Pca2₁ HfO$_2$ with 6.25% Al on cation sites, compensated by vacancies on 1.56% of O sites, Hf$_{30}$Al$_2$O$_{63}$ SQS (one configuration), (001) film, in-plane strain +2% biaxial, single domain, long axis labelled 1, polarization axis labelled 3 with its sense taken from the fluorite parent by LDA (remark: not checked against measurements) -> elastic constant C44 76 GPa, elastic constant C55 55 GPa, elastic constant C66 93 GPa
polar orthorhombic (Pca21) HfO2 with In on 6.25% of the cation sites and compensating vacancies on 1.56% of the O sites, stress-free, one quasi-random Hf30In2O63 cell, single domain, axis 1 the long one and 3 along the polarization as counted from fluorite by r²SCAN+rVV10 (remark: not checked against measurements) -> elastic constant C44 92 GPa, elastic constant C55 89 GPa, elastic constant C66 125 GPa
polar orthorhombic Hf$_{0.5}$Zr$_{0.5}$O$_2$ (space group Pca2₁), Hf$_{16}$Zr$_{16}$O$_{64}$ SQS (one configuration), (001) film, in-plane strain 0% biaxial, single domain, long axis labelled 1, polarization axis labelled 3 with its sense taken from the fluorite parent by r2SCAN (remark: not checked against measurements) -> elastic constant C44 92 GPa, elastic constant C55 89 GPa, elastic constant C66 130 GPa
Pca2₁ Hf$_{0.5}$Zr$_{0.5}$O$_2$ with 6.25% Al on cation sites, compensated by vacancies on 1.56% of O sites, Hf$_{15}$Zr$_{15}$Al$_2$O$_{63}$ SQS (one configuration), (111) film, in-plane strain +1% biaxial, single domain, long axis labelled 1, polarization axis labelled 3 with its sense taken from the fluorite parent by r2SCAN (remark: not checked against measurements) -> elastic constant C44 72 GPa, elastic constant C55 41 GPa, elastic constant C66 87 GPa
polar orthorhombic (Pca21) ZrO2 with Y on 6.25% of the cation sites and compensating vacancies on 1.56% of the O sites, (111) film at -1% biaxial strain, one quasi-random Zr30Y2O63 cell, single domain, axis 1 the long one and 3 along the polarization as counted from fluorite by r2SCAN (remark: not checked against measurements) -> elastic constant C44 81 GPa, elastic constant C55 77 GPa, elastic constant C66 112 GPa
Pca2₁ Hf$_{0.5}$Zr$_{0.5}$O$_2$ with 3.12% Ba on cation sites, compensated by vacancies on 1.56% of O sites, Zr$_{16}$Hf$_{15}$BaO$_{63}$ SQS (one configuration), (001) film, in-plane strain +1% biaxial, single domain, long axis labelled 1, polarization axis labelled 3 with its sense taken from the fluorite parent by r²SCAN+rVV10 (remark: not checked against measurements) -> elastic constant C44 87 GPa, elastic constant C55 79 GPa, elastic constant C66 109 GPa
Pca2₁ ZrO$_2$ with 6.25% Be on cation sites, compensated by vacancies on 3.12% of O sites, fully relaxed (zero stress), one Zr$_{30}$Be$_2$O$_{62}$ SQS realization, single ferroelectric domain, Voigt axes 1 ∥ long lattice vector and 3 ∥ P counted from fluorite by HSE06 (remark: not checked against measurements) -> elastic constant C44 75 GPa, elastic constant C55 67 GPa, elastic constant C66 100 GPa
Pca2₁ ZrO$_2$ with 3.12% Be on cation sites, compensated by vacancies on 1.56% of O sites, Zr$_{31}$BeO$_{63}$ SQS (one configuration), (111) film, in-plane strain -2% biaxial, single domain, long axis labelled 1, polarization axis labelled 3 with its sense taken from the fluorite parent by r²SCAN+rVV10 (remark: not checked against measurements) -> elastic constant C44 86 GPa, elastic constant C55 94 GPa, elastic constant C66 124 GPa